At the r2SCAN+U+rVV10 level, rubidium lithium manganese iodide (RbLiMnI4) (No. 82) shows a rubidium 4p occupation number per atom of 6.0, a normalized first moment of the occupied Rb 4p projected density of states about the VBM of -9.91 eV, a manganese 3d occupation number per atom of 5.3, a normalized first moment of the occupied Mn 3d projected density of states about the VBM of -3.78 eV, an iodine 5p occupation number per atom of 5.6 and a normalized first moment of the occupied I 5p projected density of states about the VBM of -1.34 eV.
At the DFT-r2SCAN level, Pa2AmO6 (P-3m1) shows a protactinium 6d occupation number per atom of 1.5, a mean energy of the filled protactinium 6d states measured from the Fermi level of -6.74 eV, a protactinium 5f occupation number per atom of 1.6, a mean energy of the filled protactinium 5f states measured from the Fermi level of -4.19 eV, an americium 6d occupation number per atom of 1.0 and a mean energy of the filled americium 6d states measured from the Fermi level of -5.81 eV.
According to r2SCAN+rVV10, calcium lanthanum gold selenide (CaLaAuSe3) (No. 11) has a lanthanum 5d occupation number per atom of 1.9, a lanthanum 4f occupation number per atom of 0.2, a normalized first moment of the occupied La 4f projected density of states about the VBM of -1.91 eV, a gold 5d occupation number per atom of 9.6, a normalized first moment of the occupied Au 5d projected density of states about the VBM of -4.14 eV and a selenium 4p occupation number per atom of 4.8.
At the r2SCAN+rVV10 level, CsRbSeS (P3m1) shows a cesium 5p occupation number per atom of 6.0, a normalized first moment of the occupied Cs 5p projected density of states about the VBM of -8.48 eV, a rubidium 4p occupation number per atom of 6.0, a normalized first moment of the occupied Rb 4p projected density of states about the VBM of -10.85 eV, a selenium 4p occupation number per atom of 4.8 and a normalized first moment of the occupied Se 4p projected density of states about the VBM of -1.67 eV.
At the DFT-r2SCAN level, La3NiSn intermetallic (No. 194) shows a lanthanum 5d occupation number per atom of 2.3, a mean energy of the filled lanthanum 5d states measured from the Fermi level of -1.79 eV, a lanthanum 4f occupation number per atom of 0.2, a mean energy of the filled lanthanum 4f states measured from the Fermi level of -1.39 eV, a nickel 3d occupation number per atom of 8.8 and a mean energy of the filled nickel 3d states measured from the Fermi level of -2.53 eV.
According to DFT-r2SCAN, HfPd3Ga2 intermetallic (No. 164) has a gallium 4p occupation number per atom of 2.3 and a mean energy of the filled gallium 4p states measured from the Fermi level of -3.72 eV.
According to DFT-r2SCAN, Hf3V8W intermetallic (No. 156) has a hafnium 5d occupation number per atom of 3.2, a mean energy of the filled hafnium 5d states measured from the Fermi level of -1.31 eV, a vanadium 3d occupation number per atom of 4.0, a mean energy of the filled vanadium 3d states measured from the Fermi level of -1.13 eV, a tungsten 5d occupation number per atom of 5.0 and a mean energy of the filled tungsten 5d states measured from the Fermi level of -1.63 eV.
According to DFT-r2SCAN, ordered Au2Ga0.5Al0.5 (No. 123) has a gold 5d occupation number per atom of 9.6, a mean energy of the filled gold 5d states measured from the Fermi level of -5.01 eV, a gallium 4s occupation number per atom of 1.4, a mean energy of the filled gallium 4s states measured from the Fermi level of -6.29 eV, a gallium 4p occupation number per atom of 2.3 and a mean energy of the filled gallium 4p states measured from the Fermi level of -4.43 eV.
According to r2SCAN+U, potassium thallium copper fluoride (KTl2Cu2F7) (No. 139) has a copper 3d occupation number per atom of 9.1, a normalized first moment of the occupied Cu 3d projected density of states about the VBM of -3.58 eV, a fluorine 2p occupation number per atom of 5.7 and a normalized first moment of the occupied F 2p projected density of states about the VBM of -3.41 eV.
At the r2SCAN+rVV10 level, GeS (germanium monosulfide) (No. 156) shows a germanium 4s occupation number per atom of 1.8, a normalized first moment of the occupied Ge 4s projected density of states about the VBM of -7.09 eV, a germanium 4p occupation number per atom of 2.0, a sulfur 3p occupation number per atom of 4.4 and a normalized first moment of the occupied S 3p projected density of states about the VBM of -3.92 eV.
At the DFT-r2SCAN level, zirconium rhodium nitride (Zr6Rh2N) (No. 14) shows a zirconium 4d occupation number per atom of 2.9, a mean energy of the filled zirconium 4d states measured from the Fermi level of -2.03 eV, a rhodium 4d occupation number per atom of 8.2, a mean energy of the filled rhodium 4d states measured from the Fermi level of -3.32 eV, a nitrogen 2p occupation number per atom of 4.1 and a mean energy of the filled nitrogen 2p states measured from the Fermi level of -4.91 eV.
At the DFT-r2SCAN level, Na7H5O (No. 63) shows an oxygen 2p occupation number per atom of 5.4, a normalized first moment of the occupied O 2p projected density of states about the VBM of -0.73 eV, a hydrogen 1s occupation number per atom of 1.6 and a normalized first moment of the occupied H 1s projected density of states about the VBM of -2.14 eV.